* amorphous InGaZnO4 of low density (4.75 g/cm³), In atom (bonded to 5 O; 2.95 Å from the defect) at interstitial H (charge +1; as a hydroxyl; nearest metals Ga at 2.5 Å, In at 2.8 Å, In at 2.9 Å, In at 3.0 Å and In at 3.0 Å): LAK on r2SCAN geometries (remark: such values missed their lab check, which had only other elements; a learned potential made the glass; includes a lasting rearrangement of the glass) nuclear quadrupole interaction constant C_Q(¹¹⁵In) 78 MHz
* CpH adsorbed on α-cristobalite SiO2(101) with 4.9 single silanols per nm², coverage 0.61 per nm², intact: r2SCAN+rVV10 sum of the net atomic Bader charges over the adsorbate 0.04 e, shift in the local vacuum level above the surface upon adsorption -0.13 eV